Calculated properties

- amorphous In-Ga-Zn oxide (In:Ga:Zn = 4:1:1), O atom (bonded to 4 In; 3.10 Å from the defect) at interstitial H (charge -1; as H on metal; nearest metals In at 1.8 Å, In at 1.9 Å, Zn at 3.1 Å, In at 3.3 Å and Ga at 3.3 Å): LAK on r²SCAN geometries (remark: such values missed their lab check; a learned potential made the glass; usually not the lowest form at this charge) C_Q(¹⁷O) 2.38 MHz
- amorphous In-Ga-Zn oxide (In:Ga:Zn = 1:2:1), O atom (bonded to 1 In, 1 Ga and 1 Zn; 3.04 Å from the defect) at an O vacancy (charge +2; the missing O was bonded to 1 Ga and 3 Zn; nearest metals Zn at 2.2 Å, Zn at 2.4 Å, Ga at 2.7 Å, Zn at 2.9 Å and In at 3.5 Å): r2SCAN (remark: such values missed their lab check; a learned potential made the glass) C_Q(¹⁷O) 4.68 MHz, asymmetry parameter of the nuclear quadrupole interaction 0.17
- amorphous indium gallium zinc oxide with an atomic ratio of In:Ga:Zn = 4:2:3, O atom (bonded to 1 Ga and 3 Zn; 3.76 Å from the defect) at interstitial H (charge +1; as a hydroxyl; nearest metals Zn at 2.3 Å, Zn at 2.4 Å, Zn at 2.8 Å, In at 2.9 Å and Zn at 2.9 Å): r2SCAN (remark: such values missed their lab check; a learned potential made the glass) C_Q(¹⁷O) 3.94 MHz, asymmetry parameter of the nuclear quadrupole interaction 0.49
- amorphous indium gallium zinc oxide with an atomic ratio of In:Ga:Zn = 3:1:1, O atom (bonded to 3 In and 1 Ga at 1.94 to 2.30 Å), melt-quench model no. 2, without defects: HSE06 on r²SCAN geometries (remark: such values missed their lab check; a learned potential made the glass) C_Q(¹⁷O) 2.17 MHz
- non-crystalline InGaZnO4 formed by cooling at 270 kelvin per picosecond, O atom (bonded to 2 In, 1 Ga and 1 Zn; 3.35 Å from the defect) at an O vacancy holding one H (charge +1; as H on metal; the missing O was bonded to 2 In, 1 Ga and 1 Zn; nearest metals Ga at 1.8 Å, In at 2.2 Å, In at 2.3 Å, Zn at 2.4 Å and In at 3.6 Å): HSE06 on r²SCAN geometries (remark: such values missed their lab check; a learned potential made the glass) C_Q(¹⁷O) 0.90 MHz
- amorphous ternary oxide containing indium and gallium in a mole ratio of 1 to 1, O atom (bonded to 2 In and 1 Ga at 1.82 to 2.27 Å), melt-quench model no. 3, without defects: r2SCAN (remark: such values missed their lab check; a learned potential made the glass) C_Q(¹⁷O) 5.94 MHz, asymmetry parameter of the nuclear quadrupole interaction 0.29
- In2O3 in the amorphous state, O atom (bonded to 3 In at 2.04 to 2.06 Å), melt-quench model no. 2, without defects: LAK on r²SCAN geometries (remark: such values missed their lab check; a learned potential made the glass) C_Q(¹⁷O) 4.86 MHz
- amorphous indium gallium zinc oxide with an atomic ratio of In:Ga:Zn = 1:3:6, O atom (bonded to 1 Ga and 3 Zn; 3.69 Å from the defect) at an O vacancy holding one H (charge +1; as H on metal; the missing O was bonded to 1 Ga and 2 Zn; nearest metals Ga at 1.8 Å, Zn at 1.9 Å, Zn at 2.3 Å, Zn at 2.6 Å and Ga at 3.3 Å): LAK on r²SCAN geometries (remark: such values missed their lab check; a learned potential made the glass; the sign means little, as η is near 1) C_Q(¹⁷O) 1.84 MHz
- amorphous indium gallium zinc oxide with an atomic ratio of In:Ga:Zn = 3:1:2, O atom (neighbours Zn at 1.89 Å (which has 4 O), In at 2.06 Å (5 O), In at 2.14 Å (5 O), In at 2.52 Å (6 O); 3.4 Å from the defect) at an O vacancy (charge 0; the missing O was bonded to 2 In, 1 Ga and 1 Zn; nearest metals In at 1.5 Å, In at 1.7 Å, Ga at 2.3 Å, Zn at 2.9 Å and Ga at 3.4 Å): r2SCAN (remark: such values missed their lab check; a learned potential made the glass; includes a lasting rearrangement of the glass; the sign means little, as η is near 1) C_Q(¹⁷O) -2.29 MHz, asymmetry parameter of the nuclear quadrupole interaction 0.96
- amorphous indium gallium zinc oxide with an atomic ratio of In:Ga:Zn = 1:3:2, O atom (bonded to 1 In, 1 Ga and 1 Zn; 2.96 Å from the defect) at an O vacancy (charge +2; the missing O was bonded to 2 In, 1 Ga and 1 Zn; nearest metals Ga at 2.1 Å, In at 2.3 Å, Zn at 2.5 Å, In at 2.7 Å and Ga at 3.6 Å): r2SCAN (remark: such values missed their lab check; a learned potential made the glass; includes a lasting rearrangement of the glass) C_Q(¹⁷O) 4.24 MHz, asymmetry parameter of the nuclear quadrupole interaction 0.47
- amorphous indium gallium zinc oxide with an atomic ratio of In:Ga:Zn = 10:1:1, O atom (bonded to 3 In and 1 Ga at 1.89 to 2.22 Å), melt-quench model no. 1, without defects: LAK on r²SCAN geometries (remark: such values missed their lab check; a learned potential made the glass) C_Q(¹⁷O) -1.74 MHz
- amorphous In-Ga-Zn oxide (In:Ga:Zn = 1:1:2), O atom (bonded to 1 In, 1 Ga and 1 Zn; 3.04 Å from the defect) at an O vacancy holding one H (charge -1; as H on metal; the missing O was bonded to 1 In and 2 Zn; nearest metals Zn at 1.9 Å, Zn at 2.3 Å, Zn at 2.9 Å, In at 2.9 Å and Zn at 3.3 Å): HSE06 on r²SCAN geometries (remark: such values missed their lab check; a learned potential made the glass; it may ionize in a larger cell; metals trap two of the electrons, and in HSE06 such forms are almost never as stable as charge +1; includes a lasting rearrangement of the glass) C_Q(¹⁷O) -3.04 MHz
- amorphous ternary oxide containing indium and zinc in a mole ratio of 1 to 3, O atom (bonded to 3 In and 1 Zn at 2.07 to 2.39 Å), melt-quench model no. 1, without defects: HSE06 on r²SCAN geometries (remark: such values missed their lab check; a learned potential made the glass) C_Q(¹⁷O) -4.37 MHz
- amorphous indium gallium zinc oxide with an atomic ratio of In:Ga:Zn = 1:1:4, O atom (bonded to 4 Zn; to 3 Zn without the defect; 3.12 Å from the defect) at an O vacancy holding two H (charge +2; as one H on metal and a hydroxyl; the missing O was bonded to 4 Zn; nearest metals Zn at 2.0 Å, Zn at 2.3 Å, Zn at 2.3 Å, Zn at 2.3 Å and Zn at 3.5 Å): LAK on r²SCAN geometries (remark: such values missed their lab check; a learned potential made the glass) C_Q(¹⁷O) -3.79 MHz
- amorphous ternary oxide containing indium and zinc in a mole ratio of 1 to 1, O atom (bonded to 3 In and 1 Zn at 2.12 to 2.32 Å), melt-quench model no. 4, without defects: r2SCAN (remark: such values missed their lab check; a learned potential made the glass) C_Q(¹⁷O) 2.98 MHz, asymmetry parameter of the nuclear quadrupole interaction 0.63
- amorphous In-Ga-Zn oxide (In:Ga:Zn = 2:1:1), O atom (bonded to 1 In, 1 Ga and 2 Zn; 2.96 Å from the defect) at an O vacancy holding one H (charge +1; as H on metal; the missing O was bonded to 1 In, 1 Ga and 1 Zn; nearest metals Zn at 1.7 Å, In at 2.1 Å, Ga at 2.5 Å, Ga at 3.0 Å and Zn at 3.6 Å): HSE06 on r²SCAN geometries (remark: such values missed their lab check; a learned potential made the glass; includes a lasting rearrangement of the glass) C_Q(¹⁷O) -2.28 MHz